When a sheet of PtSeTe is calculated with HSE06 (remark: doubtful), the electron affinity is 4.5 eV.

When HfGe4SiN8 (space group C2/m) (-2.25% uniaxial strain along [001]) is calculated with PBEsol, the hole mass (harmonic mean over directions) is 0.479 m_e, the energy relative to the unstrained cell is 7.014 meV/atom and the uniaxial stress, positive in tension is -9.296 GPa.